Simulation summary

transition-state theory on optB88-vdW//r²SCAN+rVV10 predicts that the reaction [C4H9S]* + TiI4 → I* + [C4H9S]TiI3 at a full inhibitor layer of butanethiol (bound by BuSH → C4H9S* + ½ H2; 6.1 per nm²) on clean Cu(111) (cell footprint 1.48 nm², gas pressure set to 10 Pa) (remark: not checked against measurements; a higher saddle may lie on the way; an inhibitor lifts off the surface, over an unknown barrier; from a constrained structure, not a true saddle; includes a rearrangement of the surface; the separated products may be too high; the top may be a constrained point on the way into the layer; with estimated vibrations) has a log10 of the net rate per site in s⁻¹ at 250 °C, ignoring competing reactions of -15.0, a log10 of the net rate per site in s⁻¹ at 400 °C, ignoring competing reactions of -11.8 and a log10 of the net rate per site in s⁻¹ at 550 °C, ignoring competing reactions of -9.7. HSE06-D3(BJ)//r²SCAN+rVV10 predicts that the reaction O-H* + MoCl5 → O-MoCl4* + HCl at a full inhibitor layer of trimethoxy(propyl)silane (bound by Si(nPr)(OMe)3 + H* → SiC5H13O2* + CH4O; 2.5 per nm²) on amorphous HfO2 with 6.7 OH per nm² (1.19 nm² cell) (remark: not checked against measurements; from a constrained structure, not a true saddle; its electronic state is in doubt; one patch of a glass that a learned potential made; the true top may be higher) has an energy barrier with respect to the adsorbed state of 1.61 eV. transition-state theory on optB88-vdW//r²SCAN+rVV10 gives H2 adsorbed on a full inhibitor layer of C6H6 (bound by C6H6 → C6H5* + ½ H2; 2.6 per nm²) on clean Mo(110) (supercell area of 1.54 nm²) (remark: r2SCAN+rVV10 missed its lab check on layers' densities and losses) a log10 of the rate coefficient for molecular desorption in s⁻¹ at 350 °C of 13.1 and a log10 of the rate coefficient for molecular desorption in s⁻¹ at 450 °C of 13.1. r²SCAN+rVV10 predicts that the reaction MoCl5 → MoCl4* + Cl* at a full inhibitor layer of benzoic acid (bound by PhCOOH → C7H5O2* + ½ H2; 5.6 per nm²), less one molecule per cell, on TiN (100), bare (supercell area of 1.78 nm²) has a d$_{TS}$(Mo–Cl), reacting atoms of 3.00 Å and a d$_{TS}$(Cl–Ti), reacting atoms of 2.41 Å. transition-state theory on optB88-vdW//r²SCAN+rVV10 gives the reaction Hf(NMe2)4 → Hf(NMe2)3* + NMe2* (Hf(NMe2)4 = tetrakis(dimethylamido)hafnium) at a full inhibitor layer of butanethiol (bound by BuSH → C4H9S* + ½ H2; 6.1 per nm²) on clean W(110) (cell footprint 1.48 nm², gas pressure set to 10 Pa) (remark: not checked against measurements; from a constrained structure, not a true saddle; with estimated vibrations) a log10(k/s⁻¹) from the adsorbed state at 250 °C of -77.2. r²SCAN+rVV10 gives tris(acetylacetonato)rhodium adsorbed on clean Ru(0001) (supercell area of 1.57 nm²) (remark: crowded by its periodic images; the adsorbed molecule has a nearly broken bond) a molecular adsorption energy (negative if bound) of -4.52 eV. optB88-vdW//r²SCAN+rVV10 gives the reaction Ru(chd)(cymene·H)* + H2 → RuH(chd)* + cymene·H2 (with further changes of bonds) on amorphous WO3 with 4.1 OH per nm² (a model of tungsten's native oxide), carrying the product of O-H* + Ru(cymene)(chd) → O-Ru(chd)(cymene·H)* (supercell area of 1.46 nm²) (remark: not checked against measurements; a lower path may exist; one patch of a glass that a learned potential made) an energy barrier with respect to the adsorbed state of 1.07 eV and a transition-state level, with the zero of energy at the separated reactants of 0.97 eV. transition-state theory on rev-vdW-DF2//r²SCAN+rVV10 gives the reaction C3H9Si* + H2O → C3H10OSi + H* at a full inhibitor layer of (dimethylamino)trimethylsilane (bound by SiMe3(NMe2) + H* → SiC3H9* + C2H7N; 2.8 per nm²) on wurtzite CoO(0001) with 5.7 bridging OH per nm² (a model of cobalt's native oxide) (1.40 nm² cell, gas at 10 Pa) (remark: r2SCAN+rVV10 missed its lab check on layers' densities and losses; a higher saddle may lie on the way; a lower path may exist; includes a rearrangement of the surface; the saddle covers only part of the step; this method nearly closes the oxide's gap; with estimated vibrations) a log10 of the net rate per site in s⁻¹ at 150 °C, ignoring competing reactions of -9.7, a log10 of the net rate per site in s⁻¹ at 250 °C, ignoring competing reactions of -7.8, a log10 of the net rate per site in s⁻¹ at 350 °C, ignoring competing reactions of -6.5 and a log10 of the net rate per site in s⁻¹ at 450 °C, ignoring competing reactions of -5.6.